Calculated properties

Calculations on Mg substituting for Sn (4-fold site) in La2Pd4Sn3Ge [C222] (1 in 9) with r2SCAN yield a density of states within about 0.4 eV of the Fermi level of 0.536 states/eV per atom. With HSE06+D3(BJ), we obtain for a neutral Re vacancy (site 2 of 2) in Mo3Re2S10 [Cm] (30-atom cell) (remark: doubtful: the average over energy may be far from the value at the Fermi level itself, and can even change the other way) a density of states within about 0.4 eV of the Fermi level of 0.210 states/eV per atom. With HSE03, we obtain for Mn substituting for Ti in B2 TiRu [Pm-3m] (25% Mn) a density of states within about 0.4 eV of the Fermi level of 0.346 states/eV per atom, a spin polarisation near the Fermi level of 47.15 %, a net spin moment of the cell of 3.585 μB and a largest spin moment on one atom of 4.007 μB. Calculations on a tantalum-on-niobium substitution in NbPtSi [Pnma] (1 in every 8 substituted) with WC yield a density of states within about 0.4 eV of the Fermi level of 0.565 states/eV per atom. With r2SCAN+SOC, we obtain for a neutral Ir vacancy in HfIr4Al3 [P4/mmm] (32-atom cell) a density of states within about 0.4 eV of the Fermi level of 0.284 states/eV per atom. Calculations on a neutral nickel-on-tin antisite (6-fold site) in CuNi3Sn2Sb [Cm] (35-atom simulation cell) with LDA yield a density of states within about 0.4 eV of the Fermi level of 0.590 states/eV per atom. Calculations on Mo12PtGe3 [Pmmm] with HSE06 yield a density of states within about 0.4 eV of the Fermi level of 0.414 states/eV per atom. With MGGAC, we obtain for B2 USb a density of states within about 0.4 eV of the Fermi level of 1.127 states/eV per atom, a spin polarisation near the Fermi level of 77.30 % and a largest spin moment on one atom of 2.858 μB. Experimentally, USb (Fm-3m) has an ordered moment of 2.82 μB (for U, antiferromagnetic).